crystal & symmetry & theory & V/N [Å³/atom] \\
\hline
orthorhombic Ir5RhCo10 & C222 & DFT (r2SCAN) & 12 \\
AgCuF6 & R-3 & DFT-PBEsol & 13 \\
cubic Sc6Si2C & Fm-3m & PET-MAD-S 1.6 (machine-learned potential) & 18 \\
CaAl4 & Fmmm & PET-MAD-S 1.6 (machine-learned potential) & 21 \\
monoclinic Y2Pd3AuZn10 & Cm & PET-MAD-S 1.6 (machine-learned potential) & 17 \\
monoclinic PtNi2Cu3 & Pm & EAM (force field) & 12 \\
TiNi6Al & P4/mmm & r²SCAN+rVV10 & 11 \\
ScInSe2 & R3m & hybrid DFT (HSE06) & 26 \\